First-principles data

We ran DFT (r2SCAN) on Sr2V2O7 in C2/m and found that its vibrational free energy (50 K) is 67 meV/atom, its vibrational free energy (100 K) is 65 meV/atom, its vibrational free energy (200 K) is 52 meV/atom, its vibrational free energy (298 K) is 32 meV/atom, its vibrational free energy (600 K) is -65 meV/atom and its vibrational free energy (1000 K) is -248 meV/atom.
When cubic Hf<sub>3</sub>GeO<sub>8</sub> in P-43m is calculated with DFT (r2SCAN), the vibrational free energy (50 K) is 72 meV/atom, the vibrational free energy (100 K) is 71 meV/atom, the vibrational free energy (200 K) is 63 meV/atom, the vibrational free energy (298 K) is 48 meV/atom, the vibrational free energy (600 K) is -33 meV/atom and the vibrational free energy (1000 K) is -194 meV/atom.
We ran DFT (r2SCAN) on monoclinic ZnAgPO<sub>4</sub> in P2<sub>1</sub>/c and found that its vibrational free energy (50 K) is 77 meV/atom, its vibrational free energy (100 K) is 74 meV/atom, its vibrational free energy (200 K) is 60 meV/atom, its vibrational free energy (298 K) is 40 meV/atom, its vibrational free energy (600 K) is -56 meV/atom and its vibrational free energy (1000 K) is -236 meV/atom.
When monoclinic Al<sub>14</sub>Mg<sub>3</sub>O<sub>24</sub> in Cm is calculated with DFT (r2SCAN), the vibrational free energy (50 K) is 90 meV/atom, the vibrational free energy (100 K) is 90 meV/atom, the vibrational free energy (200 K) is 86 meV/atom, the vibrational free energy (298 K) is 78 meV/atom, the vibrational free energy (600 K) is 20 meV/atom and the vibrational free energy (1000 K) is -110 meV/atom.
When Bi2FeCrO6 in R3 is calculated with r²SCAN+U, the vibrational free energy (50 K) is 57 meV/atom, the vibrational free energy (100 K) is 55 meV/atom, the vibrational free energy (200 K) is 43 meV/atom, the vibrational free energy (298 K) is 24 meV/atom, the vibrational free energy (600 K) is -73 meV/atom and the vibrational free energy (1000 K) is -259 meV/atom.
We ran DFT (r2SCAN) on tetragonal Al<sub>2</sub>AsP in P-4m2 and found that its vibrational free energy (50 K) is 51 meV/atom, its vibrational free energy (100 K) is 49 meV/atom, its vibrational free energy (200 K) is 38 meV/atom, its vibrational free energy (298 K) is 18 meV/atom, its vibrational free energy (600 K) is -83 meV/atom and its vibrational free energy (1000 K) is -274 meV/atom.
We ran DFT (r2SCAN) on tetragonal MgSrSbF in P4/nmm and found that its vibrational free energy (50 K) is 30 meV/atom, its vibrational free energy (100 K) is 26 meV/atom, its vibrational free energy (200 K) is 6 meV/atom, its vibrational free energy (298 K) is -24 meV/atom, its vibrational free energy (600 K) is -161 meV/atom and its vibrational free energy (1000 K) is -402 meV/atom.
When hexagonal FeLa<sub>3</sub>SiS<sub>7</sub> in P6<sub>3</sub> is calculated with DFT (r2SCAN), the vibrational free energy (50 K) is 37 meV/atom, the vibrational free energy (100 K) is 33 meV/atom, the vibrational free energy (200 K) is 16 meV/atom, the vibrational free energy (298 K) is -12 meV/atom, the vibrational free energy (600 K) is -139 meV/atom and the vibrational free energy (1000 K) is -366 meV/atom.
When monoclinic FeCo<sub>3</sub>O<sub>8</sub> in Cc is calculated with r²SCAN+U, the vibrational free energy (50 K) is 79 meV/atom, the vibrational free energy (100 K) is 78 meV/atom, the vibrational free energy (200 K) is 73 meV/atom, the vibrational free energy (298 K) is 62 meV/atom, the vibrational free energy (600 K) is -6 meV/atom and the vibrational free energy (1000 K) is -150 meV/atom.
When β-TeO2 in Pbca is calculated with r²SCAN+rVV10, the vibrational free energy (50 K) is 61 meV/atom, the vibrational free energy (100 K) is 58 meV/atom, the vibrational free energy (200 K) is 46 meV/atom, the vibrational free energy (298 K) is 26 meV/atom, the vibrational free energy (600 K) is -72 meV/atom and the vibrational free energy (1000 K) is -258 meV/atom.
We ran DFT (r2SCAN) on cubic Cs<sub>2</sub>Sr<sub>2</sub>C<sub>3</sub>O<sub>9</sub> in I2<sub>1</sub>3 and found that its vibrational free energy (50 K) is 87 meV/atom, its vibrational free energy (100 K) is 84 meV/atom, its vibrational free energy (200 K) is 68 meV/atom, its vibrational free energy (298 K) is 45 meV/atom, its vibrational free energy (600 K) is -58 meV/atom and its vibrational free energy (1000 K) is -245 meV/atom.
When monoclinic NaGeSbO<sub>5</sub> in C2/c is calculated with DFT (r2SCAN), the vibrational free energy (50 K) is 72 meV/atom, the vibrational free energy (100 K) is 70 meV/atom, the vibrational free energy (200 K) is 61 meV/atom, the vibrational free energy (298 K) is 45 meV/atom, the vibrational free energy (600 K) is -39 meV/atom and the vibrational free energy (1000 K) is -204 meV/atom.
When triclinic C<sub>18</sub>H<sub>14</sub>CuN<sub>8</sub> in P-1 is calculated with r²SCAN+rVV10, the vibrational free energy (50 K) is 195 meV/atom, the vibrational free energy (100 K) is 194 meV/atom, the vibrational free energy (200 K) is 186 meV/atom, the vibrational free energy (298 K) is 176 meV/atom, the vibrational free energy (600 K) is 121 meV/atom and the vibrational free energy (1000 K) is 10 meV/atom.
When triclinic AuCuF<sub>4</sub> in P-1 is calculated with DFT (r2SCAN), the vibrational free energy (50 K) is 43 meV/atom, the vibrational free energy (100 K) is 39 meV/atom, the vibrational free energy (200 K) is 23 meV/atom, the vibrational free energy (298 K) is -3 meV/atom, the vibrational free energy (600 K) is -123 meV/atom and the vibrational free energy (1000 K) is -341 meV/atom.
When triclinic Bi<sub>2</sub>La<sub>4</sub>O<sub>9</sub> in P1 is calculated with DFT (r2SCAN), the vibrational free energy (50 K) is 46 meV/atom, the vibrational free energy (100 K) is 43 meV/atom, the vibrational free energy (200 K) is 28 meV/atom, the vibrational free energy (298 K) is 3 meV/atom, the vibrational free energy (600 K) is -112 meV/atom and the vibrational free energy (1000 K) is -322 meV/atom.
We ran DFT (r2SCAN) on monoclinic P<sub>2</sub>Te<sub>2</sub>O<sub>9</sub> in Cc and found that its vibrational free energy (50 K) is 85 meV/atom, its vibrational free energy (100 K) is 83 meV/atom, its vibrational free energy (200 K) is 74 meV/atom, its vibrational free energy (298 K) is 59 meV/atom, its vibrational free energy (600 K) is -21 meV/atom and its vibrational free energy (1000 K) is -179 meV/atom.